GeSSe (P3̄m1, #164) was studied in rVV10, where its shear modulus (VRH average) equals 16.62 GPa, its isotropic Young's modulus in the Voigt–Reuss–Hill (VRH) scheme equals 43.55 GPa, its second-order elastic constant C11 equals 105.2 GPa, its second-order elastic constant C12 equals 43.29 GPa, its second-order elastic constant C13 equals 20.96 GPa and its second-order elastic constant C33 equals 32.44 GPa.
Sn₂GeSi (P3m1, #156) was studied in GFN1-xTB (tight binding), where its shear modulus (VRH average) equals 18.99 GPa, its isotropic Young's modulus in the Voigt–Reuss–Hill (VRH) scheme equals 51.19 GPa, its second-order elastic constant C11 equals 76.86 GPa, its second-order elastic constant C12 equals 44.02 GPa, its second-order elastic constant C13 equals 39.98 GPa and its second-order elastic constant C33 equals 105.7 GPa.
MoAl₂Sr₃O₉ (P3̄m1, #164) was studied in PET-MAD-S 1.6+D3(BJ) (machine-learned potential), where its shear modulus (VRH average) equals 112.6 GPa, its isotropic Young's modulus in the Voigt–Reuss–Hill (VRH) scheme equals 277.7 GPa, its second-order elastic constant C11 equals 345.0 GPa, its second-order elastic constant C12 equals 98.41 GPa, its second-order elastic constant C13 equals 78.43 GPa and its second-order elastic constant C33 equals 358.4 GPa.
Ga₄Te₃Se (Pm, #6) was studied in rVV10, where its shear modulus (VRH average) equals 14.99 GPa, its isotropic Young's modulus in the Voigt–Reuss–Hill (VRH) scheme equals 37.94 GPa, its highest Γ-point phonon frequency of the simulation cell equals 266.6 cm⁻¹, its alloy formation enthalpy from the R3m parent compounds GaSe and GaTe equals 13.07 meV atom⁻¹ and its Poisson's ratio from the Hill-averaged bulk and shear moduli equals 0.265.
TiSiO₄ (I4̄m2, #119) was studied in LDA, where its shear modulus (VRH average) equals 25.71 GPa, its isotropic Young's modulus in the Voigt–Reuss–Hill (VRH) scheme equals 72.07 GPa, its highest Γ-point phonon frequency of the simulation cell equals 1166 cm⁻¹, its Poisson's ratio from the Hill-averaged bulk and shear moduli equals 0.401, its isotropic aggregate VP equals 9.049 km/s and its polycrystalline transverse sound velocity equals 3.673 km/s.
AgAuCu₃ (C2/c, #15) was studied in PET-OMat-S (machine-learned potential), where its shear modulus (VRH average) equals 27.35 GPa, its isotropic Young's modulus in the Voigt–Reuss–Hill (VRH) scheme equals 76.52 GPa, its highest Γ-point phonon frequency of the simulation cell equals 213.5 cm⁻¹, its alloy formation enthalpy from the Immm parent compounds Au₄Ag and Cu₄Ag equals -6.195 meV atom⁻¹, its Poisson's ratio from the Hill-averaged bulk and shear moduli equals 0.399 and its isotropic aggregate VP equals 3.764 km/s.
Within rVV10, NbTa₅S₄ (Cmmm, #65) is found to have a shear modulus (VRH average) of 51.82 GPa, an isotropic Young's modulus in the Voigt–Reuss–Hill (VRH) scheme of 127.8 GPa, a highest Γ-point phonon frequency of the simulation cell of 309.5 cm⁻¹, an alloy formation enthalpy from the I4/mmm parent compounds Nb₃S₂ and Ta₃S₂ of 5.812 meV atom⁻¹ and a Poisson's ratio from the Hill-averaged bulk and shear moduli of 0.233.
Within MACE-MPA-0 (machine-learned potential), Pt5Cu4 (I4/mmm) is found to have a shear modulus (VRH average) of 60.92 GPa, an isotropic Young's modulus in the Voigt–Reuss–Hill (VRH) scheme of 165.4 GPa, a second-order elastic constant C11 of 316.0 GPa, a second-order elastic constant C12 of 114.2 GPa, a second-order elastic constant C13 of 165.5 GPa and a second-order elastic constant C33 of 225.5 GPa.
Within MACE-MPA-0 (machine-learned potential), NbHfZrN₃ (P3m1, #156) is found to have a shear modulus (VRH average) of 114.2 GPa, an isotropic Young's modulus in the Voigt–Reuss–Hill (VRH) scheme of 301.0 GPa, a second-order elastic constant C11 of 414.5 GPa, a second-order elastic constant C12 of 184.9 GPa, a second-order elastic constant C13 of 220.0 GPa and a second-order elastic constant C33 of 398.4 GPa.
Within HSE06, Zr₃Se₂S (R32, #155) is found to have a shear modulus (VRH average) of 87.45 GPa, an isotropic Young's modulus in the Voigt–Reuss–Hill (VRH) scheme of 216.4 GPa, a highest Γ-point phonon frequency of the simulation cell of 308.4 cm⁻¹, an alloy formation enthalpy from the P6̄m2 parent compounds ZrS and ZrSe of 19.98 meV atom⁻¹, a Poisson's ratio from the Hill-averaged bulk and shear moduli of 0.237 and an isotropic aggregate VP of 6.135 km/s.
Within PET-OMat-S (machine-learned potential), InIrFeTi (F4̄3m, #216) is found to have a shear modulus (VRH average) of 73.56 GPa, an isotropic Young's modulus in the Voigt–Reuss–Hill (VRH) scheme of 192.0 GPa, a second-order elastic constant C11 of 235.1 GPa, a second-order elastic constant C12 of 128.9 GPa, a second-order elastic constant C44 of 91.51 GPa and a Poisson's ratio from the Hill-averaged bulk and shear moduli of 0.305.
Within PET-OMAD-S (machine-learned potential), Hg₄ZnMgS₅Se (Cm, #8) is found to have a shear modulus (VRH average) of 16.76 GPa, an isotropic Young's modulus in the Voigt–Reuss–Hill (VRH) scheme of 45.86 GPa, a highest Γ-point phonon frequency of the simulation cell of 347.2 cm⁻¹, an alloy formation enthalpy from the Cm parent compounds MgZn₅S₅Se and MgHg₅S₅Se of 2.708 meV atom⁻¹, a Poisson's ratio from the Hill-averaged bulk and shear moduli of 0.368 and an isotropic aggregate VP of 3.521 km/s.